1. GaBP2 (P-4m2, No. 115): PBEsol+D3(BJ) (remark: without LO-TO splitting) highest Γ-point phonon frequency 686 1/cm
2. Cr2NiB2 (Immm, No. 71): MACE-MPA-0 (machine-learned potential) (remark: without LO-TO splitting) highest Γ-point phonon frequency 820 1/cm
3. CaY2GaO (P4/mmm, No. 123): GGA-PBEsol (remark: without LO-TO splitting) highest Γ-point phonon frequency 433 1/cm
4. KGdSeS (P2/m): SevenNet-l3i5+D3(BJ) (machine-learned potential) (remark: without LO-TO splitting) highest Γ-point phonon frequency 236 1/cm